Simulation summary

When the (10-10) YNi2In surface (space group P63/mmc) (thickness t = 3.8 Å) is calculated with MACE-MPA-0 (machine-learned potential), the surface energy per unit area is 1.43 J m-2.
We ran HSE06 hybrid DFT on Cu4Hg2Si2S4TeSe3 (space group P1) and found that its Cu2HgSiS2Se2–Cu2HgSiS2Te2 mixing energy (C2 endmembers as reference) is 5.353 meV/atom.
We ran GAM on Co4Ni (space group Immm) and found that its average DOS within approximately ±0.2 eV of the Fermi level is 1.107 states/eV per atom, its spin polarisation in the vicinity of the Fermi level is -77.02 % and its maximum local spin moment is 1.808 Bohr magnetons.
When a (100) slab of TlCu3Se2 (~14 Å thick) is calculated with optPBE-vdW, the electron affinity is 3.99 eV.
We ran HSE06 hybrid DFT on a (11-20) film of GaAl3P3As (about 10 Å thick (on the ordered crystal's own axes), with N for the outermost As) and found that its theoretical min. direct gap is 2.732 eV.
We ran mTASK on Pd substituting for Cu in delafossite CuGaO2 (space group R-3m) (25% Pd) and found that its total magnetic moment per cell is 1 Bohr magnetons and its maximum local spin moment is 0.452 Bohr magnetons.
We ran WC on the (10-10) WNi2 surface (space group P6/mmm) (thickness t = 14.0 Å) and found that its average DOS within approximately ±0.2 eV of the Fermi level is 0.838 states/eV per atom.
We ran DFT (PBEsol) on the (10-10) surface of YAuIn (space group P-62m) (6.6 Å film) and found that its work function is 3.48 eV.
When K2CuIrH6 (space group P-3m1) is calculated with r2SCAN meta-GGA, the conduction-band effective mass is 0.72 m_0.
We ran B3LYP on a substitutional selenium impurity at the sulfur site (site 1 of 3) in SrPS3 (space group P21/c) (substituted fraction x = 1/24) and found that its theoretical maximum bandgap in the neighbourhood of the Fermi energy is 4.589 eV and its theoretical electronic gap between occupied and empty levels is 4.589 eV.
When the (100) CsGaH4 surface (space group Pnma) (thickness t = 4.9 Å) is calculated with PBEsol+SOC (remark: doubtful: it includes the strain energy of another functional's geometry), the surface energy per unit area is 0.11 J m-2.
When a neutral N interstitial in Zr10In3Bi3 (space group P-62m) (32-atom cell) is calculated with DFT-LDA, the average DOS within approximately ±0.4 eV of the Fermi level is 0.723 states/eV per atom.
When BiAsSe (space group C2/m) is calculated with r²SCAN+D3(BJ), the volume is 27.6 Å³/atom.
When the (010) V3Cu surface (space group Cmmm) (thickness t = 5.8 Å) is calculated with r²SCAN+D3(BJ), the average DOS within approximately ±0.2 eV of the Fermi level is 1.004 states/eV per atom.
We ran r2SCAN meta-GGA on a neutral indium vacancy in Ag2In2GeO6 (space group C2/m) (33 atoms per supercell) and found that its mean outward displacement of first-shell atoms from the defect site is 0.214 angstrom and its maximum displacement of a host atom from its unrelaxed position is 0.269 angstrom.
When the (001) ScPdSi surface (space group Pnma) (thickness t = 14.9 Å) is calculated with DFT (PBEsol), the surface energy per unit area is 1.97 J m-2.